First-principles data

When the (110) surface of GaP (F-43m) is measured, the surface energy is 1.9 J/m² (zinc-blende, (110) face).
Q: What does LDA give for zinc-blende GaP(110) (thickness t = 5.8 Å)?
A: The E_surf is 1.04 J/m².

Task: estimate the GGA-PBEsol result for orthorhombic CoFe(010) [Cmmm] (thickness t = 8.0 Å).
Answer: E_surf 2.63 J/m²

Q: What does PBE+D4 give for rhombohedral ordered In0.8Ga0.2As(11-20) [R3m] (thickness t = 8.5 Å) (remark: doubtful: it includes the strain energy of another functional's geometry)?
A: The E_surf is 0.64 J/m².

Task: estimate the GGA-PBE result for hexagonal TiReSi(10-10) [P-62m] (thickness t = 7.8 Å) (remark: doubtful: it includes the strain energy of another functional's geometry).
Answer: E_surf 2.88 J/m²